Calculated properties

* electron-induced fragmentation of a free Al(OSiH3) molecule into a singly charged aluminum cation, neutral SiH3O and 2 outgoing electrons: r²SCAN-D4//ωB97X-D3(BJ) (remark: not checked against measurements) thermodynamic threshold energy at 0 K 11.85 eV
* atomic Cl adsorbed on bare CoSi2(111), ending in a Si-Co-Si trilayer, coverage 0.91 per nm²: vdW-DF2 (remark: not checked against measurements) energy of adsorption, negative when adsorption is favorable -2.92 eV, E_ads (vs. ½ Cl2) -1.78 eV
* amorphous In2O3, O atom (neighbours In at 2.07 Å (which has 5 O), In at 2.17 Å (6 O), In at 2.24 Å (6 O); 2.66 Å from the defect) at an O vacancy (charge +2; the missing O was bonded to 4 In; nearest metals In at 2.1 Å, In at 2.2 Å, In at 2.3 Å, In at 2.7 Å and In at 3.5 Å), 1 eV broadening, energy scale calibrated to ZnO's measured peak: r²SCAN with a full core hole (remark: not checked against measurements; a learned potential made the glass; the structure isn't a minimum in HSE06; includes a lasting rearrangement of the glass) O K-edge XAS peak cross-section (1st of 4 peaks) 1.02 Mb, O K-edge XAS peak cross-section (peak 2 of 4) 0.53 Mb, O K-edge XANES peak cross-section (peak 3 of 4) 0.75 Mb, oxygen K-edge X-ray absorption cross section at peak 4 of 4 0.53 Mb
* neutral Ga atom interacting with a neutral Xe atom in vacuum, lowest electronic state found, head-on collision, by centre-of-mass energy: scalar-relativistic Hartree-Fock (remark: not checked against measurements) distance of closest approach at 1 eV 2.676 Å, distance of closest approach at 3 eV 2.262 Å, distance of closest approach at 10 eV 1.847 Å, distance of closest approach at 30 eV 1.504 Å, distance of closest approach at 100 eV 1.161 Å, distance of closest approach at 300 eV 0.904 Å